We ran r2SCAN meta-GGA on an O atom (bonded to 2 Ga and 1 Zn; 3.25 Å from the defect) at an O vacancy holding one H (charge -1; as H on metal; the missing O was bonded to 1 In, 1 Ga and 1 Zn; nearest metals Zn at 1.5 Å, Ga at 2.0 Å, In at 2.8 Å, In at 3.2 Å and Ga at 3.3 Å) in amorphous InGaZnO4 quenched at 270 K/ps (remark: not checked against measurements; a learned potential made the glass; it may ionize in a larger cell; metals trap two of the electrons, and in HSE06 such forms are almost never as stable as charge +1; without the cell's charged background, about 0.2 eV higher per unit of positive charge; with the core hole its sign may differ) and found that its initial-state O 1s binding-energy shift (relative to its element's mean in the defect-free film) is 0.26 eV and its initial-state O 1s binding-energy shift (relative to the same atom without the defect) is -0.12 eV.
We ran r2SCAN meta-GGA on an O atom (bonded to 1 Ga and 2 Zn; 3.15 Å from the defect) at interstitial H (charge -1; as a hydroxyl; nearest metals Zn at 2.5 Å, In at 2.7 Å, Ga at 2.8 Å, In at 2.8 Å and In at 3.0 Å) in a-In–Ga–Zn–O with cation ratio In:Ga:Zn = 1:3:2 (remark: not checked against measurements; a learned potential made the glass; metals trap two of the electrons, and in HSE06 such forms are almost never as stable as charge +1; includes a lasting rearrangement of the glass; without the cell's charged background, about 0.2 eV higher per unit of positive charge; with the core hole its sign may differ) and found that its initial-state O 1s binding-energy shift (relative to its element's mean in the defect-free film) is 0.10 eV and its initial-state O 1s binding-energy shift (relative to the same atom without the defect) is 0.09 eV.